Computed values

Within transition-state theory on optB88-vdW//r²SCAN+rVV10, MoCl5 adsorbed on a full inhibitor layer of octylphosphonic acid (bound by OctPO3H2 → OctPO3H2*; 4.5 per nm²), less one molecule per cell, on amorphous Al2O3 with 7.2 OH/nm² (1.11 nm² periodic slab model) (remark: not checked against measurements; one patch of a glass that a learned potential made; the reference layer relaxed to a lower form; the slab has a lower form; with estimated vibrations) is found to have an Arrhenius E_a for molecular desorption at 400 °C of 1.12 eV, a log10 of the rate coefficient for molecular desorption in s⁻¹ at 250 °C of 5.7, a log10 of the rate coefficient for molecular desorption in s⁻¹ at 400 °C of 8.1 and a log10 of the rate coefficient for molecular desorption in s⁻¹ at 550 °C of 9.6.
HfCl4 adsorbed on a full inhibitor layer of imidazole (bound by imidazole → C3H3N2* + ½ H2; 6.1 per nm²), less one molecule per cell, on bare Cu(111) (1.48 nm² cell) was studied in transition-state theory on rev-vdW-DF2//r²SCAN+rVV10 (remark: not checked against measurements; with estimated vibrations), where its Arrhenius E_a for molecular desorption at 250 °C equals 0.65 eV, its log10 of the rate coefficient for molecular desorption in s⁻¹ at 150 °C equals 9.1, its log10 of the rate coefficient for molecular desorption in s⁻¹ at 250 °C equals 10.6 and its log10 of the rate coefficient for molecular desorption in s⁻¹ at 350 °C equals 11.6.
Within transition-state theory on optB88-vdW//r²SCAN+rVV10, HfCl4 adsorbed on a full inhibitor layer of phenol (bound by phenol → C6H5O* + ½ H2; 2.7 per nm²) on bare W(110) (1.48 nm² cell) (remark: not checked against measurements; with estimated vibrations) is found to have an Arrhenius E_a for molecular desorption at 250 °C of 0.81 eV, a log10 of the rate coefficient for molecular desorption in s⁻¹ at 150 °C of 8.1, a log10 of the rate coefficient for molecular desorption in s⁻¹ at 250 °C of 10.0 and a log10 of the rate coefficient for molecular desorption in s⁻¹ at 350 °C of 11.2.
Tricarbonyl(trimethylenemethane)ruthenium adsorbed on a full inhibitor layer of aniline (bound by aniline → aniline*; 3.3 per nm²), less one molecule per cell, on amorphous HfO2 bearing 6.7 fluorine atoms per square nanometer (1.19 nm² periodic slab model) was studied in transition-state theory on HSE06-D3(BJ)//r²SCAN+rVV10 (remark: not checked against measurements; one patch of a glass that a learned potential made; the slab has a lower form; with estimated vibrations), where its Arrhenius E_a for molecular desorption at 250 °C equals 0.67 eV, its log10 of the rate coefficient for molecular desorption in s⁻¹ at 150 °C equals 9.5, its log10 of the rate coefficient for molecular desorption in s⁻¹ at 250 °C equals 11.1 and its log10 of the rate coefficient for molecular desorption in s⁻¹ at 350 °C equals 12.1.
Tris(tert-butoxy)(hydroxy)silane adsorbed on a full inhibitor layer of (dimethylamino)trimethylsilane (bound by SiMe3(NMe2) + H* → SiC3H9* + C2H7N; 0.7 per nm²) on methyl-functionalized amorphous SiO2 (model of SiOCH) with 2.8 Si-CH3/nm² and 1.4 OH/nm² (1.45 nm² periodic slab model) was studied in transition-state theory on HSE06-D3(BJ)//r²SCAN+rVV10 (remark: not checked against measurements; one patch of a glass that a learned potential made; the slab may have a lower form; with estimated vibrations), where its Arrhenius E_a for molecular desorption at 250 °C equals 0.88 eV, its log10 of the rate coefficient for molecular desorption in s⁻¹ at 150 °C equals 9.1, its log10 of the rate coefficient for molecular desorption in s⁻¹ at 250 °C equals 11.1 and its log10 of the rate coefficient for molecular desorption in s⁻¹ at 350 °C equals 12.5.
Within transition-state theory on optB88-vdW//r²SCAN+rVV10, tetraisopropoxohafnium adsorbed on bare Co(0001) slab (1.47 nm² periodic slab model) (remark: not checked against measurements) is found to have an Arrhenius E_a for molecular desorption at 250 °C of 2.20 eV, a log10 of the rate coefficient for molecular desorption in s⁻¹ at 150 °C of -4.5, a log10 of the rate coefficient for molecular desorption in s⁻¹ at 250 °C of 0.5, a log10 of the rate coefficient for molecular desorption in s⁻¹ at 350 °C of 3.9 and a log10 of the rate coefficient for molecular desorption in s⁻¹ at 450 °C of 6.3.
Tricarbonyl(trimethylenemethane)ruthenium adsorbed on a full inhibitor layer of (dimethylamino)dimethyl(octyl)silane (bound by SiMe2(nOct)(NMe2) → SiC12H28N* + ½ H2; 1.1 per nm²), less one molecule per cell, on bare TiN(100) (1.78 nm² cell) was studied in transition-state theory on rev-vdW-DF2//r²SCAN+rVV10 (remark: not checked against measurements; its electronic state is in doubt; with estimated vibrations), where its Arrhenius E_a for molecular desorption at 250 °C equals 1.20 eV, its log10 of the rate coefficient for molecular desorption in s⁻¹ at 150 °C equals 5.3, its log10 of the rate coefficient for molecular desorption in s⁻¹ at 250 °C equals 8.1 and its log10 of the rate coefficient for molecular desorption in s⁻¹ at 350 °C equals 9.9.
Within transition-state theory on optB88-vdW//r²SCAN+rVV10, bis(acetylacetonato)dioxomolybdenum adsorbed on bare Pt(111) slab (1.67 nm² periodic slab model) (remark: not checked against measurements; its electronic state is in doubt) is found to have an Arrhenius E_a for molecular desorption at 250 °C of 1.75 eV, a log10 of the rate coefficient for molecular desorption in s⁻¹ at 150 °C of 2.9, a log10 of the rate coefficient for molecular desorption in s⁻¹ at 250 °C of 6.9, a log10 of the rate coefficient for molecular desorption in s⁻¹ at 350 °C of 9.6 and a log10 of the rate coefficient for molecular desorption in s⁻¹ at 450 °C of 11.5.